Calculated properties

| compound | symmetry | case | functional | result |
|---|---|---|---|---|
| ordered Ba0.75Ca0.25 | Fm-3m | on the lattice of Ba3Sr | PBEsol | dimensionless electron–phonon coupling λ_el-ph 0.498; conduction-electron mean free path at 300 K 3.577 nm |
| GeSb3 | R-3m | - | MACE-MPA-0 (machine-learned potential) | E_f 0.08 eV/atom |